Calculated properties

shorted FeCAP made of (001)-oriented Pca21 Hf0.5Zr0.5O2 and W(111) electrodes, 8 cation planes thick, ordered alloy, bcc W strained to fit the film, abrupt single-domain model, polarization counted from cubic fluorite | LDA on r2SCAN+rVV10 geometries (remark: not checked against measurements; the electrode is strained by up to 6.7%) | out-of-plane electric field E_z inside the film (negative if antiparallel to P): 5.0 MV/cm
MFM capacitor at V = 0 (film: Pca21 Hf0.5Zr0.5O2 (001), both electrodes: TaN (111) with Ta termination), 8 cation planes thick, ordered alloy, rock-salt TaN strained to fit the film, abrupt single-domain model, polarization counted from cubic fluorite, with 1/2 F added for each outermost cation at its top interface, polarized toward the top interface | r2SCAN+rVV10 (remark: not checked against measurements; an electrode reconstructed) | out-of-plane electric field E_z inside the film (negative if antiparallel to P): -1.3 MV/cm
ferroelectric t-BaTiO3(001) (P4mm) between (001)-oriented platinum plates with no voltage across them, 17 cation planes thick, ending in BaO, fcc Pt strained to fit the film, abrupt single-domain model, with Ca in place of all the outermost cations at its top interface, polarized away from the top interface | r2SCAN+rVV10 (remark: not checked against measurements) | out-of-plane electric field E_z inside the film (negative if antiparallel to P): 0.7 MV/cm
polar orthorhombic Hf0.5Zr0.5O2(111) thin film (space group Pca2_1) with rhodium (111) top and bottom electrodes shorted together, 6 cation planes thick, ordered alloy, fcc Rh strained to fit the film, abrupt single-domain model, polarization counted from cubic fluorite, with 1/2 O removed for each outermost cation at its top interface, polarized away from the top interface | PBEsol on r2SCAN+rVV10 geometries (remark: not checked against measurements) | out-of-plane electric field E_z inside the film (negative if antiparallel to P): 2.2 MV/cm
a shorted capacitor of wurtzite ZnO (0001) between Mo(110) electrodes, 8 cation planes thick, bcc Mo strained to fit the film, single domain | LDA on r2SCAN+rVV10 geometries (remark: not checked against measurements; an interface reacted; carriers spilled into the film in r2SCAN+rVV10, so barriers and fields reflect a pinned band edge, not the interface) | out-of-plane electric field E_z inside the film (negative if antiparallel to P): 0.2 MV/cm
zero-bias junction of w-Al0.67Sc0.33N(0001) with Ti-terminated TiN(111) on both sides, 8 cation planes thick, ordered alloy with zigzag chains of the rarer cation, rock-salt TiN strained to fit the film, abrupt single-domain model, with Mo in place of the metal of the electrode's first plane at its top interface, polarized away from the top interface | r2SCAN+rVV10 (remark: not checked against measurements; the electrode is strained by up to 5.6%; an electrode reconstructed) | out-of-plane electric field E_z inside the film (negative if antiparallel to P): 4.7 MV/cm
MFM capacitor at V = 0 (film: Pca21 Hf0.5Zr0.5O2 (001), both electrodes: TiN (111) with Ti termination), 8 cation planes thick, ordered alloy, rock-salt TiN strained to fit the film, single domain, polarization counted from cubic fluorite, with Al in place of all the outermost cations and 1/2 O removed for each outermost cation at its top interface, polarized toward the top interface | LDA on r2SCAN+rVV10 geometries (remark: not checked against measurements; an interface reacted) | out-of-plane electric field E_z inside the film (negative if antiparallel to P): -1.6 MV/cm
shorted FeCAP made of (001)-oriented Pca21 Hf0.5Zr0.5O2 and Mo(110) electrodes, 8 cation planes thick, ordered alloy, bcc Mo strained to fit the film, abrupt single-domain model, polarization counted from cubic fluorite, with W in place of the metal of the electrode's first plane at its top interface, polarized toward the top interface | LDA on r2SCAN+rVV10 geometries (remark: not checked against measurements) | out-of-plane electric field E_z inside the film (negative if antiparallel to P): 2.3 MV/cm
wurtzite ZnO(0001) sandwiched between short-circuited Re(0001) electrodes, 8 cation planes thick, hcp Re strained to fit the film, single domain | LDA on r2SCAN+rVV10 geometries (remark: not checked against measurements; an interface reacted; a band edge is near the Fermi level in r2SCAN+rVV10, so carriers may spill into the film) | out-of-plane electric field E_z inside the film (negative if antiparallel to P): 3.8 MV/cm
wurtzite Al0.67Sc0.33N(0001) film sandwiched between two Mo(110) electrodes under short-circuit boundary conditions, 8 cation planes thick, ordered alloy with zigzag chains of the rarer cation, bcc Mo strained to fit the film, abrupt single-domain model, with Ta in place of the metal of the electrode's first plane at its top interface, polarized toward the top interface | PBEsol on r2SCAN+rVV10 geometries (remark: not checked against measurements) | out-of-plane electric field E_z inside the film (negative if antiparallel to P): 2.1 MV/cm
shorted capacitor of wurtzite AlN (0001) on Pt(111) and under Ti-ended TiN(111), 8 cation planes thick, fcc Pt and rock-salt TiN strained to fit the film, abrupt single-domain model, polarized toward the top interface | LDA on r2SCAN+rVV10 geometries (remark: not checked against measurements; an electrode reconstructed) | out-of-plane electric field E_z inside the film (negative if antiparallel to P): -4.7 MV/cm
shorted capacitor of monoclinic (P21/c) ZrO2 (001) between Ni(001) electrodes, 8 cation planes thick, clamped to the polar phase's lattice, twofold axis a along the polar phase's long axis, fcc Ni strained to fit the film, abrupt single-domain model | PBEsol on r2SCAN+rVV10 geometries (remark: not checked against measurements) | out-of-plane E-field magnitude inside the film: 0.0 MV/cm